Computed values

At the PBEsol level, intermetallic BaCaZn<sub>2</sub>Pb<sub>2</sub> in P-3m1 shows a density of states within about 0.2 eV of the Fermi level of 0.242 states/eV per atom.
According to r2SCAN, GeAs<sub>2</sub>STe<sub>3</sub> in R3m (on the lattice of GeSb2STe3) has a density of states within about 0.2 eV of the Fermi level of 0.041 states/eV per atom.
At the r2SCAN level, the scandium lanthanum silicide ScLaSi<sub>2</sub> in Amm2 shows a density of states within about 0.2 eV of the Fermi level of 0.715 states/eV per atom, a mean Fermi velocity of 2.769 10⁵ m/s, a Drude plasma energy (mean over directions) of 2.984 eV and a resistivity times mean free path, ρλ (mean over directions) of 19.68 10⁻¹⁶ Ω m².
At the r2SCAN+D3(BJ) level, the lanthanum lutetium scandium oxide La<sub>6</sub>LuScO<sub>2</sub> in Fm-3m (+0.5% biaxial strain in the (001) plane) shows a density of states within about 0.2 eV of the Fermi level of 0.820 states/eV per atom, an energy relative to the unstrained cell of 0.396 meV/atom and a mean in-plane stress, positive in tension of 0.491 GPa.
At the PBEsol level, AuCuIn4 in P4/mmm (+0.5% biaxial strain in the (110) plane) shows a density of states within about 0.2 eV of the Fermi level of 0.337 states/eV per atom, an energy relative to the unstrained cell of 0.277 meV/atom and a mean in-plane stress, positive in tension of 0.496 GPa.
At the HSE03 level, the indium aluminum phosphide InAl<sub>2</sub>P<sub>3</sub> in Immm shows a density of states within about 0.2 eV of the Fermi level of 0.367 states/eV per atom.
According to HSE06, the magnesium scandium oxide MgSc<sub>3</sub>O in Pm-3m (+4.5% shear strain between [110] and [001]) has a density of states within about 0.2 eV of the Fermi level of 0.432 states/eV per atom, an energy relative to the unstrained cell of 9.554 meV/atom and a shear stress of 3.773 GPa.
According to HSE06, NbWSiC3 in P3m1 (-1.6% biaxial strain in the (10-10) plane) has a density of states within about 0.2 eV of the Fermi level of 0.291 states/eV per atom, an energy relative to the unstrained cell of 9.814 meV/atom and a mean in-plane stress, positive in tension of -7.891 GPa.